am-InGaZnO4 with a surface OH concentration of 6.9 per nm², In atom (bonded to 3 N, and to O of the surface) of intact adsorbed In(NMe2)3, adsorbate coverage of 0.86 per nm² / HSE06 ΔSCF on r²SCAN+rVV10 geometries (remark: its lab check passed, but had no case like this; one small patch, and a learned potential made the glass; the surface is metastable, as it has a lower form) / binding energy offset of the indium 3d5/2 photoemission peak from the substrate's own peak 1.23 eV
clean Cu(111) surface, In atom (bonded to 3 C, and to 3 Cu of the surface) of intact adsorbed InCp, adsorbate coverage of 1.14 per nm² / RPBE ΔSCF on r²SCAN+rVV10 geometries (remark: not checked against measurements) / core-level In 3d5/2 binding-energy shift (relative to In bonded to 5 C in gaseous InCp, after adding the adsorbate-free surface's work function) -1.62 eV